Relaxed structures from a DFT study of these cases:
- an S vacancy with added F near the interface of h-BN on monolayer MoS2
- an S vacancy near the interface of h-BN on monolayer MoS2

They can include metastable forms and reference structures, such as a clean host or a free molecule. Learned potentials proposed many of the starting structures, and made any amorphous part.

A periodic cell (B126Mo26N126S51, charge +1, net moment 1 μB), relaxed in r2SCAN+rVV10:
329
Lattice="11.4384 0 0 0 19.8119 0 0 0 16.3476" pbc="T T T"
S 0.929 0.609 1.49
S 9.303 1.39 1.462
S 6.227 2.125 1.484
S 3.141 2.904 1.515
S 0.041 3.683 1.49
S 8.45 4.434 1.489
S 5.35 5.195 1.518
S 2.259 5.962 1.53
S 10.624 6.728 1.538
S 7.555 7.484 1.538
S 4.469 8.25 1.54
S 1.386 9.015 1.545
S 9.748 9.774 1.546
S 6.67 10.534 1.546
S 3.588 11.3 1.549
S 0.509 12.063 1.55
S 8.868 12.823 1.545
S 5.785 13.587 1.545
S 2.708 14.351 1.548
S 11.071 15.116 1.543
S 7.986 15.878 1.531
S 4.902 16.64 1.538
S 1.827 17.395 1.539
S 10.205 18.174 1.494
S 7.092 18.941 1.492
S 4.016 19.674 1.529
Mo 10.593 0.154 3.021
Mo 7.582 0.896 3.017
Mo 1.354 2.394 3.047
Mo 9.733 3.125 3.018
Mo 6.688 3.901 3.045
Mo 4.468 1.64 3.071
Mo 3.585 4.68 3.072
Mo 0.498 5.44 3.083
Mo 8.868 6.198 3.086
Mo 5.792 6.966 3.084
Mo 2.706 7.734 3.092
Mo 11.065 8.498 3.099
Mo 7.989 9.258 3.099
Mo 4.909 10.024 3.099
Mo 1.828 10.79 3.103
Mo 10.186 11.553 3.103
Mo 7.107 12.316 3.099
Mo 4.028 13.081 3.102
Mo 0.948 13.847 3.103
Mo 9.306 14.613 3.093
Mo 6.228 15.377 3.091
Mo 3.146 16.136 3.099
Mo 0.062 16.905 3.091
Mo 8.432 17.689 3.054
Mo 5.349 18.424 3.085
Mo 2.254 19.18 3.085
S 0.869 0.653 4.603
S 6.291 2.133 4.596
S 3.127 2.901 4.614
S 0.011 3.615 4.6
S 8.443 4.353 4.601
S 5.363 5.167 4.618
S 2.265 5.942 4.635
S 10.622 6.709 4.642
S 7.548 7.465 4.643
S 4.472 8.236 4.646
S 11.061 15.129 4.649
S 7.992 15.911 4.632
S 4.915 16.652 4.646
S 1.821 17.41 4.646
S 10.16 18.242 4.608
S 7.157 18.982 4.604
S 4.02 19.691 4.633
S 1.39 9.005 4.653
S 9.746 9.769 4.655
S 6.669 10.532 4.654
S 3.591 11.298 4.656
S 0.509 12.062 4.657
S 8.866 12.831 4.653
S 5.79 13.596 4.652
S 2.708 14.355 4.657
B 5.145 0.113 7.917
N 8.958 0.112 7.889
B 2.695 0.585 7.92
N 6.507 0.585 7.903
B 0.244 1.056 7.906
N 4.057 1.058 7.929
N 1.606 1.529 7.926
B 9.231 1.528 7.881
B 6.779 2.001 7.91
N 10.593 2 7.886
N 8.141 2.472 7.884
N 5.69 2.944 7.95
B 10.866 3.416 7.925
B 8.414 3.888 7.909
N 9.776 4.359 7.916
N 7.324 4.831 7.935
B 10.049 5.774 7.943
B 7.596 6.246 7.944
N 8.959 6.717 7.928
B 9.231 8.133 7.938
N 10.593 8.604 7.949
N 8.141 9.076 7.937
N 3.239 16.622 7.932
B 3.512 18.037 7.917
B 1.06 18.509 7.925
N 4.874 18.509 7.916
N 2.422 18.981 7.902
B 10.047 18.98 7.926
B 7.597 19.452 7.914
N 11.409 19.453 7.909
B 4.328 2.473 7.966
B 1.879 2.944 7.973
N 3.24 3.416 8.006
N 0.789 3.887 7.973
B 5.961 4.36 7.972
B 3.512 4.83 8.034
B 1.062 5.302 8.008
N 4.873 5.302 8.023
N 2.422 5.773 8.048
N 11.411 6.245 7.982
B 5.145 6.717 8.011
B 2.694 7.188 8.035
N 6.506 7.189 7.969
B 0.244 7.66 7.983
N 4.056 7.66 8.026
N 1.605 8.131 8.009
B 6.779 8.604 7.959
B 4.328 9.075 7.994
B 1.877 9.546 7.988
N 5.69 9.547 7.971
N 3.239 10.018 7.982
B 10.865 10.02 7.967
N 0.788 10.491 7.973
B 8.414 10.492 7.97
B 5.963 10.963 7.979
N 9.776 10.964 7.979
B 3.512 11.434 7.973
N 7.325 11.435 7.991
B 1.06 11.907 7.985
N 4.874 11.906 7.977
N 2.422 12.378 7.97
B 10.048 12.379 8.02
B 7.598 12.85 8.03
N 11.409 12.85 8.014
B 5.147 13.321 7.995
B 2.695 13.793 7.975
N 6.508 13.793 8.03
B 0.243 14.265 8.018
N 4.057 14.264 7.975
N 1.604 14.736 7.983
B 6.781 15.207 8.029
N 10.592 15.209 8.044
B 4.33 15.679 7.966
B 1.877 16.151 7.96
N 5.691 16.15 7.985
B 10.864 16.622 8.001
N 0.787 17.094 7.959
B 8.414 17.093 8.001
B 5.963 17.565 7.955
N 9.775 17.566 7.98
N 7.325 18.037 7.956
N 8.959 13.322 8.054
B 9.231 14.737 8.059
N 8.142 15.68 8.052
N 5.151 0.109 11.224
B 8.963 0.109 11.215
N 2.699 0.581 11.223
B 6.512 0.581 11.218
N 0.248 1.053 11.216
B 4.061 1.053 11.223
B 1.61 1.525 11.22
N 9.236 1.525 11.209
N 6.785 1.996 11.215
B 10.598 1.997 11.214
N 4.334 2.468 11.223
B 8.146 2.468 11.214
N 1.882 2.94 11.223
B 5.695 2.94 11.222
B 3.244 3.412 11.228
N 10.869 3.412 11.219
B 0.793 3.883 11.226
N 8.419 3.883 11.22
N 5.968 4.355 11.23
B 9.78 4.355 11.225
N 3.517 4.827 11.237
B 7.329 4.827 11.231
N 1.065 5.298 11.238
B 4.878 5.298 11.239
B 2.427 5.77 11.244
N 10.052 5.77 11.238
N 7.602 6.242 11.242
B 11.414 6.242 11.244
B 8.963 6.714 11.246
B 5.695 16.148 11.25
B 3.244 16.619 11.249
N 10.87 16.62 11.244
B 0.793 17.091 11.242
N 8.419 17.091 11.238
N 5.967 17.563 11.237
B 9.78 17.563 11.234
N 3.516 18.035 11.238
B 7.329 18.035 11.231
N 1.065 18.506 11.231
B 4.878 18.506 11.232
B 2.427 18.978 11.231
N 10.053 18.978 11.22
N 7.602 19.45 11.218
B 11.414 19.45 11.222
N 5.151 6.714 11.25
N 2.699 7.185 11.255
B 6.512 7.185 11.252
N 0.248 7.657 11.257
B 4.061 7.657 11.258
B 1.61 8.129 11.261
N 9.236 8.129 11.259
N 6.785 8.6 11.263
B 10.597 8.6 11.262
N 4.333 9.072 11.267
B 8.146 9.072 11.264
N 1.882 9.544 11.269
B 5.695 9.544 11.268
B 3.244 10.015 11.271
N 10.87 10.015 11.27
B 0.793 10.487 11.271
N 8.418 10.487 11.27
N 5.967 10.959 11.272
B 9.78 10.959 11.271
N 3.516 11.431 11.273
B 7.329 11.431 11.271
N 1.065 11.902 11.273
B 4.878 11.902 11.272
B 2.427 12.374 11.272
N 10.053 12.374 11.271
N 7.601 12.846 11.269
B 11.414 12.846 11.27
N 5.15 13.317 11.269
B 8.963 13.317 11.267
N 2.699 13.789 11.268
B 6.512 13.789 11.265
N 0.248 14.261 11.264
B 4.061 14.261 11.265
B 1.61 14.732 11.262
N 9.236 14.733 11.259
N 6.784 15.204 11.256
B 10.597 15.204 11.256
N 4.333 15.676 11.256
B 8.146 15.676 11.251
N 1.882 16.148 11.252
N 3.243 3.414 14.449
B 3.514 4.829 14.442
N 2.425 5.772 14.446
B 5.148 0.112 14.536
N 8.961 0.11 14.507
B 2.697 0.584 14.534
N 6.51 0.583 14.523
B 0.247 1.055 14.515
N 4.059 1.056 14.527
N 1.609 1.527 14.509
B 9.234 1.526 14.515
B 6.782 1.999 14.509
N 10.596 1.998 14.512
B 4.331 2.471 14.483
N 8.144 2.47 14.519
B 1.881 2.942 14.47
N 5.693 2.943 14.487
B 10.869 3.413 14.5
N 0.792 3.885 14.469
B 8.416 3.885 14.52
B 5.965 4.358 14.482
N 9.779 4.356 14.523
N 7.327 4.829 14.517
B 1.064 5.3 14.47
N 4.876 5.301 14.456
B 10.052 5.772 14.535
B 7.599 6.244 14.542
N 11.413 6.242 14.514
B 5.148 6.715 14.493
B 2.697 7.186 14.483
N 6.509 7.187 14.541
B 0.247 7.658 14.539
N 4.059 7.658 14.497
N 1.608 8.129 14.523
B 4.331 9.073 14.543
B 10.051 12.377 14.524
B 7.601 12.848 14.511
N 11.412 12.848 14.532
B 5.15 13.319 14.547
N 8.962 13.32 14.484
N 6.511 13.791 14.506
B 0.246 14.263 14.515
N 1.607 14.735 14.548
B 9.234 14.734 14.461
B 6.784 15.205 14.486
N 10.595 15.206 14.473
N 8.144 15.677 14.451
N 5.694 16.149 14.519
B 10.867 16.62 14.488
N 0.79 17.093 14.533
B 8.416 17.091 14.465
B 5.966 17.563 14.521
N 9.777 17.564 14.472
N 7.327 18.035 14.492
B 1.063 18.508 14.542
B 10.05 18.979 14.499
B 7.599 19.45 14.506
N 11.412 19.451 14.525
N 8.961 6.714 14.57
B 9.234 8.13 14.585
B 6.782 8.602 14.569
N 10.596 8.601 14.583
N 8.144 9.074 14.595
B 1.88 9.545 14.555
N 5.693 9.545 14.569
N 3.242 10.016 14.565
B 10.868 10.018 14.576
N 0.791 10.489 14.574
B 8.417 10.49 14.572
B 5.966 10.961 14.566
N 9.779 10.962 14.566
B 3.515 11.432 14.576
N 7.328 11.433 14.555
B 1.063 11.905 14.563
N 4.877 11.904 14.57
N 2.425 12.376 14.579
B 2.697 13.791 14.565
N 4.06 14.263 14.562
B 4.332 15.677 14.552
B 1.88 16.149 14.552
N 3.242 16.621 14.574
B 3.515 18.036 14.568
N 4.877 18.508 14.557
N 2.425 18.98 14.567

A periodic cell (B126Mo26N126S51, charge +1, net moment 1 μB), relaxed in r2SCAN+rVV10:
329
Lattice="11.4384 0 0 0 19.8119 0 0 0 16.3476" pbc="T T T"
S 0.946 0.693 1.493
S 9.32 1.475 1.465
S 6.244 2.209 1.488
S 3.158 2.989 1.518
S 0.059 3.768 1.492
S 8.467 4.519 1.492
S 5.368 5.281 1.522
S 2.276 6.048 1.533
S 10.641 6.812 1.541
S 7.572 7.568 1.54
S 4.486 8.335 1.542
S 1.404 9.099 1.547
S 9.765 9.858 1.549
S 6.686 10.618 1.549
S 8.885 12.908 1.548
S 5.802 13.672 1.548
S 11.088 15.202 1.546
S 8.003 15.964 1.533
S 4.919 16.725 1.541
S 1.844 17.48 1.542
S 10.222 18.259 1.498
S 7.11 19.025 1.495
S 4.034 19.758 1.532
S 3.605 11.385 1.551
S 0.527 12.148 1.553
S 2.725 14.436 1.551
Mo 10.609 0.239 3.024
Mo 7.599 0.981 3.02
Mo 9.75 3.21 3.021
Mo 6.706 3.986 3.048
Mo 4.485 1.725 3.075
Mo 1.371 2.479 3.05
Mo 3.602 4.765 3.075
Mo 0.515 5.525 3.086
Mo 8.885 6.283 3.089
Mo 5.809 7.051 3.087
Mo 2.723 7.819 3.095
Mo 11.082 8.583 3.102
Mo 8.006 9.343 3.102
Mo 4.926 10.109 3.102
Mo 1.846 10.875 3.105
Mo 10.203 11.638 3.105
Mo 7.124 12.401 3.102
Mo 4.045 13.166 3.105
Mo 0.965 13.932 3.106
Mo 9.324 14.698 3.096
Mo 6.245 15.462 3.094
Mo 3.163 16.221 3.102
Mo 0.079 16.991 3.094
Mo 8.449 17.773 3.058
Mo 5.367 18.508 3.088
Mo 2.271 19.265 3.088
S 0.886 0.738 4.606
S 6.308 2.217 4.599
S 3.144 2.986 4.617
S 0.028 3.7 4.604
S 8.46 4.438 4.604
S 5.381 5.252 4.621
S 2.282 6.027 4.638
S 10.64 6.794 4.645
S 7.565 7.55 4.646
S 4.489 8.321 4.648
S 8.01 15.996 4.635
S 4.933 16.736 4.649
S 1.838 17.494 4.649
S 10.177 18.327 4.611
S 7.174 19.066 4.607
S 4.037 19.775 4.636
S 1.408 9.09 4.655
S 9.763 9.853 4.658
S 6.685 10.617 4.656
S 3.608 11.382 4.658
S 0.526 12.147 4.66
S 8.883 12.916 4.655
S 5.807 13.681 4.654
S 2.726 14.44 4.659
S 11.078 15.214 4.652
B 5.14 0.085 7.925
N 8.953 0.084 7.89
B 2.69 0.557 7.934
N 6.502 0.557 7.909
B 0.239 1.029 7.912
N 4.052 1.03 7.945
N 1.601 1.501 7.94
B 9.226 1.5 7.884
B 6.774 1.973 7.917
N 10.588 1.972 7.89
N 8.136 2.444 7.887
B 10.861 3.388 7.929
B 8.409 3.86 7.912
N 9.771 4.331 7.919
N 7.318 4.803 7.936
B 10.044 5.746 7.942
B 7.591 6.218 7.942
N 8.954 6.689 7.926
B 9.226 8.105 7.938
N 10.588 8.576 7.949
N 8.136 9.049 7.943
N 3.234 16.594 7.932
B 3.507 18.009 7.921
B 1.055 18.481 7.927
N 4.869 18.481 7.919
N 2.417 18.954 7.91
B 10.042 18.952 7.924
B 7.592 19.424 7.915
N 11.405 19.425 7.911
B 4.323 2.445 7.98
B 1.874 2.916 7.985
N 5.685 2.916 7.96
N 3.235 3.387 8.019
N 0.784 3.859 7.98
B 5.957 4.332 7.976
B 3.507 4.803 8.039
B 1.056 5.274 8.008
N 4.868 5.274 8.024
N 2.417 5.745 8.046
N 11.406 6.217 7.978
B 5.14 6.689 8.007
B 2.689 7.16 8.027
N 6.501 7.161 7.964
B 0.239 7.632 7.978
N 4.051 7.632 8.017
N 1.6 8.103 8
B 6.774 8.576 7.959
B 4.323 9.047 7.989
B 1.872 9.519 7.984
N 5.685 9.519 7.971
N 3.234 9.991 7.977
B 10.86 9.992 7.973
N 0.783 10.463 7.976
B 8.409 10.464 7.982
B 5.958 10.935 7.986
N 9.771 10.936 7.994
B 3.507 11.406 7.975
N 7.32 11.407 8.005
B 1.055 11.879 7.992
N 4.869 11.878 7.983
N 2.417 12.35 7.975
B 10.043 12.351 8.034
B 7.593 12.822 8.042
N 11.404 12.822 8.025
B 5.142 13.293 8
B 2.69 13.765 7.978
N 6.503 13.765 8.037
B 0.238 14.237 8.024
N 4.052 14.236 7.977
N 1.599 14.708 7.985
B 6.776 15.179 8.03
N 10.587 15.181 8.046
B 4.324 15.651 7.965
N 8.136 15.652 8.05
B 1.872 16.122 7.959
N 5.686 16.122 7.983
B 10.859 16.594 7.997
N 0.782 17.066 7.957
B 8.408 17.065 7.996
B 5.958 17.537 7.953
N 9.77 17.538 7.974
N 7.32 18.009 7.952
N 8.954 13.294 8.066
B 9.226 14.708 8.063
N 5.144 0.084 11.228
B 8.957 0.084 11.219
N 2.693 0.556 11.227
B 6.506 0.556 11.222
N 0.242 1.028 11.219
B 4.055 1.028 11.227
B 1.603 1.5 11.224
N 9.229 1.5 11.212
N 6.778 1.971 11.218
B 10.591 1.972 11.217
N 4.327 2.443 11.226
B 8.139 2.443 11.217
N 1.876 2.915 11.227
B 5.689 2.915 11.225
B 3.238 3.387 11.231
N 10.863 3.386 11.221
B 0.786 3.859 11.229
N 8.412 3.858 11.223
N 5.961 4.33 11.232
B 9.773 4.33 11.227
N 3.51 4.802 11.239
B 7.322 4.802 11.233
N 1.058 5.273 11.24
B 4.871 5.274 11.242
B 2.42 5.745 11.246
N 10.046 5.745 11.24
N 7.595 6.217 11.245
B 11.408 6.217 11.246
B 8.957 6.689 11.249
N 10.863 16.595 11.248
B 0.786 17.066 11.246
N 8.412 17.067 11.242
N 5.961 17.538 11.241
B 9.774 17.538 11.238
N 3.51 18.01 11.242
B 7.323 18.009 11.235
N 1.059 18.482 11.235
B 4.872 18.481 11.237
B 2.421 18.953 11.235
N 10.046 18.953 11.224
N 7.595 19.425 11.222
B 11.408 19.425 11.225
N 5.144 6.689 11.252
N 2.693 7.16 11.257
B 6.505 7.16 11.254
N 0.241 7.632 11.259
B 4.054 7.632 11.26
B 1.603 8.104 11.263
N 9.229 8.104 11.261
N 6.778 8.575 11.265
B 10.591 8.575 11.264
N 4.327 9.047 11.269
B 8.14 9.047 11.267
N 1.876 9.519 11.271
B 5.688 9.519 11.27
B 3.237 9.991 11.273
N 10.863 9.99 11.272
B 0.786 10.462 11.274
N 8.412 10.462 11.273
N 5.961 10.934 11.274
B 9.774 10.934 11.273
N 3.51 11.406 11.276
B 7.322 11.406 11.274
N 1.059 11.877 11.275
B 4.871 11.877 11.275
B 2.42 12.349 11.275
N 10.046 12.349 11.273
N 7.595 12.821 11.272
B 11.408 12.82 11.273
N 5.144 13.292 11.272
B 8.957 13.292 11.27
N 2.693 13.764 11.271
B 6.505 13.764 11.269
N 0.242 14.236 11.267
B 4.054 14.236 11.268
B 1.603 14.707 11.265
N 9.229 14.708 11.262
N 6.778 15.179 11.26
B 10.591 15.179 11.259
N 4.327 15.651 11.259
B 8.14 15.651 11.255
N 1.876 16.123 11.256
B 5.689 16.123 11.254
B 3.237 16.594 11.252
N 3.236 3.389 14.443
B 3.508 4.804 14.443
B 5.142 0.087 14.536
N 8.955 0.086 14.517
B 2.692 0.559 14.528
N 6.504 0.559 14.526
B 0.241 1.03 14.514
N 4.053 1.031 14.518
N 1.603 1.502 14.501
B 9.228 1.502 14.519
B 6.776 1.974 14.508
N 10.59 1.973 14.512
B 4.325 2.446 14.476
N 8.138 2.445 14.52
B 1.875 2.917 14.464
N 5.687 2.918 14.482
B 10.863 3.389 14.499
N 0.786 3.86 14.467
B 8.41 3.861 14.522
B 5.958 4.333 14.482
N 9.773 4.331 14.526
N 7.32 4.804 14.52
B 1.058 5.275 14.474
N 4.869 5.276 14.461
N 2.419 5.747 14.453
B 10.045 5.747 14.541
B 7.593 6.219 14.548
N 11.407 6.218 14.522
B 5.141 6.69 14.502
B 2.691 7.161 14.494
N 6.503 7.162 14.549
B 0.241 7.633 14.547
N 4.052 7.633 14.51
N 1.602 8.104 14.535
N 7.322 11.408 14.546
B 10.044 12.352 14.516
B 7.594 12.823 14.504
N 11.406 12.824 14.527
B 5.144 13.294 14.547
N 8.956 13.295 14.477
N 6.505 13.766 14.505
B 0.239 14.238 14.516
B 9.227 14.709 14.464
B 6.777 15.18 14.492
N 10.589 15.181 14.479
N 8.138 15.652 14.46
N 5.688 16.124 14.529
B 10.861 16.596 14.499
N 0.784 17.068 14.543
B 8.41 17.067 14.479
B 5.96 17.539 14.531
N 9.771 17.539 14.488
N 7.321 18.011 14.507
B 1.057 18.483 14.548
B 10.044 18.954 14.511
B 7.593 19.426 14.516
N 11.406 19.427 14.531
N 8.955 6.69 14.577
B 9.228 8.105 14.587
B 6.776 8.577 14.573
N 10.59 8.577 14.586
B 4.325 9.048 14.553
N 8.138 9.049 14.593
B 1.874 9.52 14.563
N 5.687 9.52 14.573
N 3.236 9.992 14.573
B 10.862 9.993 14.573
N 0.785 10.464 14.575
B 8.411 10.465 14.565
B 5.96 10.936 14.564
N 9.773 10.937 14.556
B 3.509 11.408 14.578
B 1.057 11.88 14.562
N 4.871 11.879 14.569
N 2.419 12.351 14.579
B 2.691 13.767 14.568
N 4.054 14.238 14.566
N 1.601 14.71 14.552
B 4.326 15.652 14.559
B 1.873 16.125 14.56
N 3.236 16.596 14.582
B 3.508 18.012 14.573
N 4.871 18.483 14.563
N 2.419 18.956 14.567

A periodic cell (B126Mo26N126S51, charge +2), relaxed in r2SCAN+rVV10:
329
Lattice="11.4384 0 0 0 19.8119 0 0 0 16.3476" pbc="T T T"
S 1.599 0.358 1.493
S 9.975 1.137 1.454
S 6.901 1.877 1.488
S 3.816 2.653 1.517
S 0.717 3.426 1.491
S 9.12 4.181 1.49
S 6.019 4.944 1.521
S 2.933 5.708 1.532
S 11.299 6.474 1.54
S 8.224 7.232 1.541
S 5.139 7.997 1.542
S 2.06 8.764 1.546
S 10.421 9.525 1.55
S 7.341 10.282 1.55
S 9.54 12.573 1.549
S 6.459 13.333 1.548
S 0.3 14.869 1.547
S 8.66 15.627 1.534
S 5.576 16.39 1.542
S 2.494 17.146 1.543
S 10.873 17.924 1.498
S 7.769 18.691 1.496
S 4.69 19.426 1.532
S 4.26 11.047 1.551
S 1.18 11.816 1.554
S 3.378 14.101 1.552
Mo 8.262 0.648 3.018
Mo 2.028 2.141 3.049
Mo 10.404 2.867 3.015
Mo 7.359 3.651 3.047
Mo 11.259 19.719 3.021
Mo 5.143 1.392 3.072
Mo 4.258 4.429 3.072
Mo 1.171 5.185 3.082
Mo 9.539 5.945 3.087
Mo 6.46 6.715 3.085
Mo 3.378 7.481 3.092
Mo 0.301 8.247 3.1
Mo 8.661 9.007 3.101
Mo 5.58 9.772 3.101
Mo 2.5 10.539 3.104
Mo 10.858 11.304 3.104
Mo 7.779 12.064 3.102
Mo 4.699 12.828 3.104
Mo 1.618 13.598 3.105
Mo 9.977 14.363 3.095
Mo 6.902 15.124 3.094
Mo 3.816 15.887 3.102
Mo 0.729 16.657 3.094
Mo 9.104 17.437 3.058
Mo 6.024 18.175 3.086
Mo 2.925 18.931 3.087
S 1.538 0.404 4.604
S 6.968 1.884 4.596
S 3.803 2.651 4.614
S 0.684 3.358 4.599
S 9.114 4.096 4.601
S 6.031 4.917 4.618
S 2.939 5.687 4.634
S 11.298 6.454 4.641
S 8.217 7.212 4.642
S 5.141 7.982 4.645
S 0.289 14.88 4.649
S 8.667 15.658 4.633
S 5.591 16.402 4.646
S 2.489 17.162 4.646
S 10.827 17.995 4.609
S 7.832 18.732 4.605
S 4.694 19.446 4.633
S 2.065 8.753 4.652
S 10.419 9.52 4.655
S 7.34 10.28 4.654
S 4.262 11.044 4.656
S 1.18 11.814 4.657
S 9.539 12.581 4.652
S 6.464 13.342 4.652
S 3.378 14.104 4.657
B 4.93 0.203 7.938
N 8.743 0.205 7.884
B 2.479 0.676 7.916
N 6.292 0.676 7.914
B 0.029 1.148 7.89
N 3.841 1.148 7.919
N 1.39 1.621 7.909
B 9.015 1.62 7.894
B 6.564 2.092 7.912
N 10.378 2.092 7.894
B 4.113 2.564 7.923
N 7.927 2.564 7.915
B 1.662 3.036 7.946
N 5.475 3.035 7.916
N 3.023 3.507 7.946
B 5.748 4.451 7.937
N 4.657 5.394 7.943
B 4.93 6.809 7.949
N 5.475 9.639 7.942
B 10.649 16.713 7.928
N 0.573 17.185 7.922
N 9.559 17.657 7.912
B 0.846 18.601 7.906
N 2.208 19.072 7.921
B 9.832 19.073 7.888
B 7.381 19.544 7.92
N 11.195 19.544 7.876
B 10.65 3.507 7.958
N 0.573 3.979 7.982
B 8.199 3.979 7.957
N 9.561 4.45 7.992
B 3.295 4.923 7.965
N 7.11 4.922 7.96
B 0.844 5.394 8.02
N 2.206 5.865 8.005
B 9.833 5.865 8.028
B 7.382 6.337 7.978
N 8.743 6.808 8.017
B 2.478 7.28 7.994
N 6.292 7.28 7.951
B 0.027 7.751 8.036
N 3.84 7.752 7.956
N 1.389 8.223 8.011
B 9.015 8.223 8.008
B 6.564 8.695 7.954
N 10.377 8.694 8.023
B 4.113 9.167 7.953
N 7.926 9.166 7.974
B 1.661 9.638 7.986
N 3.023 10.111 7.964
B 10.649 10.11 7.991
N 0.572 10.582 7.981
B 8.198 10.582 7.975
B 5.747 11.055 7.973
N 9.56 11.054 7.973
B 3.296 11.526 7.984
N 7.109 11.527 7.981
B 0.845 11.997 7.975
N 4.658 11.999 7.999
N 2.207 12.469 7.988
B 9.832 12.469 7.972
B 7.381 12.942 8.008
N 11.194 12.941 7.964
B 4.931 13.413 8.038
N 8.742 13.413 7.99
B 2.48 13.884 8.011
N 6.292 13.885 8.047
B 0.028 14.356 7.965
N 1.391 14.827 7.984
B 9.014 14.828 7.985
B 6.564 15.3 8.045
N 10.376 15.299 7.953
B 4.114 15.771 8.047
N 7.925 15.772 8.009
B 1.663 16.242 7.974
N 3.024 16.714 8.008
B 8.197 17.185 7.963
B 5.747 17.657 8.006
B 3.296 18.128 7.975
N 7.108 18.129 7.962
N 4.658 18.6 7.983
N 11.194 6.336 8.053
N 3.841 14.356 8.052
N 5.475 16.243 8.057
N 4.968 0.157 11.224
B 8.78 0.156 11.214
N 2.516 0.628 11.219
B 6.329 0.628 11.219
N 0.065 1.1 11.211
B 3.878 1.1 11.222
B 1.427 1.571 11.216
N 9.053 1.571 11.209
N 6.602 2.043 11.216
B 10.415 2.043 11.211
N 4.151 2.515 11.223
B 7.963 2.515 11.215
N 1.699 2.986 11.221
B 5.512 2.987 11.224
B 3.061 3.458 11.227
N 10.687 3.458 11.216
B 0.61 3.93 11.224
N 8.235 3.93 11.221
N 5.784 4.402 11.233
B 9.597 4.402 11.225
N 3.333 4.873 11.237
B 7.146 4.873 11.233
N 0.882 5.345 11.236
B 4.695 5.345 11.241
B 2.244 5.817 11.243
N 9.869 5.817 11.239
N 7.418 6.289 11.246
B 11.231 6.289 11.244
B 8.78 6.76 11.249
N 1.699 16.195 11.247
B 5.512 16.195 11.249
B 3.061 16.666 11.245
N 10.687 16.666 11.24
B 0.61 17.138 11.238
N 8.236 17.138 11.238
N 5.785 17.61 11.236
B 9.597 17.61 11.232
N 3.333 18.082 11.234
B 7.146 18.082 11.231
N 0.882 18.553 11.226
B 4.695 18.553 11.231
B 2.244 19.025 11.226
N 9.87 19.025 11.218
N 7.419 19.497 11.219
B 11.232 19.497 11.217
N 4.967 6.76 11.253
N 2.517 7.232 11.256
B 6.329 7.232 11.256
N 0.065 7.704 11.257
B 3.878 7.704 11.26
B 1.427 8.175 11.261
N 9.053 8.175 11.261
N 6.601 8.647 11.266
B 10.414 8.647 11.263
N 4.151 9.119 11.269
B 7.963 9.119 11.267
N 1.7 9.591 11.27
B 5.512 9.59 11.271
B 3.061 10.062 11.272
N 10.687 10.062 11.271
B 0.61 10.534 11.272
N 8.236 10.534 11.272
N 5.785 11.005 11.274
B 9.597 11.006 11.272
N 3.333 11.477 11.274
B 7.146 11.477 11.273
N 0.882 11.949 11.272
B 4.695 11.949 11.273
B 2.244 12.421 11.272
N 9.87 12.421 11.27
N 7.419 12.892 11.27
B 11.231 12.893 11.269
N 4.967 13.364 11.269
B 8.78 13.364 11.266
N 2.516 13.836 11.266
B 6.329 13.836 11.266
N 0.065 14.308 11.262
B 3.878 14.308 11.264
B 1.427 14.779 11.259
N 9.053 14.779 11.257
N 6.602 15.251 11.256
B 10.414 15.251 11.253
N 4.15 15.723 11.255
B 7.963 15.723 11.25
N 0.574 3.978 14.447
N 9.562 4.449 14.443
N 11.195 6.336 14.441
N 5.476 16.241 14.446
B 4.931 0.202 14.511
N 8.743 0.203 14.523
B 2.48 0.675 14.523
N 6.292 0.674 14.514
B 0.029 1.148 14.514
N 3.841 1.146 14.528
N 1.391 1.619 14.513
B 9.017 1.619 14.502
B 6.566 2.09 14.52
N 10.379 2.091 14.485
B 4.113 2.562 14.528
N 7.928 2.562 14.5
B 1.662 3.034 14.487
N 5.476 3.033 14.537
N 3.024 3.506 14.51
B 10.651 3.506 14.452
B 8.2 3.977 14.482
B 5.749 4.449 14.534
B 3.296 4.921 14.515
N 7.111 4.92 14.511
B 0.845 5.393 14.453
N 4.658 5.392 14.546
N 2.207 5.864 14.49
B 9.834 5.864 14.45
B 7.383 6.335 14.522
N 8.745 6.806 14.489
B 2.479 7.279 14.525
B 0.029 7.75 14.488
N 1.39 8.222 14.52
B 9.017 8.221 14.522
N 10.378 8.693 14.516
B 7.382 12.941 14.535
B 4.932 13.412 14.505
N 8.744 13.412 14.546
B 2.481 13.883 14.525
N 6.293 13.883 14.491
N 3.843 14.354 14.485
N 1.392 14.826 14.535
B 9.016 14.827 14.532
B 6.565 15.298 14.47
B 4.115 15.769 14.466
N 7.926 15.77 14.494
B 1.664 16.241 14.522
N 3.025 16.712 14.486
B 10.65 16.713 14.548
N 0.574 17.184 14.548
B 8.198 17.184 14.503
B 5.748 17.655 14.467
N 9.56 17.657 14.539
B 3.297 18.127 14.497
N 7.109 18.128 14.485
B 0.846 18.6 14.541
N 4.659 18.599 14.486
N 2.208 19.071 14.525
B 9.833 19.072 14.537
B 7.381 19.543 14.506
N 11.195 19.544 14.547
B 4.931 6.807 14.564
N 6.294 7.278 14.57
N 3.841 7.75 14.571
B 6.566 8.693 14.582
B 4.114 9.165 14.589
N 7.928 9.165 14.566
B 1.662 9.637 14.559
N 5.476 9.637 14.603
N 3.024 10.109 14.585
B 10.65 10.108 14.555
N 0.573 10.58 14.567
B 8.199 10.581 14.573
B 5.748 11.053 14.576
N 9.561 11.052 14.575
B 3.298 11.525 14.566
N 7.11 11.525 14.57
B 0.847 11.996 14.573
N 4.66 11.997 14.551
N 2.209 12.468 14.559
B 9.833 12.468 14.571
N 11.195 12.94 14.579
B 0.03 14.355 14.559
N 10.378 15.298 14.555
